DFT results

BaAgO2Cl in Fmmm was studied in r2SCAN+rVV10, where its net spin moment equals 0.00 μB/atom.

TlZnCl4 in P-3 was studied in rev-vdW-DF2, where its net spin moment equals 0.00 μB/atom.

Within r²SCAN, Pb4CuO5 in P21/m is found to have a net spin moment of 0.00 μB/atom.

NH4HPI3 in P-1 was studied in r²SCAN, where its net spin moment equals 0.00 μB/atom.